Simulation summary

Within LDA, AsBiS₃ [Pmn2₁] (remark: doubtful: it includes the strain energy of another functional's geometry) is found to have an As₂S₃–Bi₂S₃ mixing energy (Pnma endmembers as reference) of 49.28 meV/atom.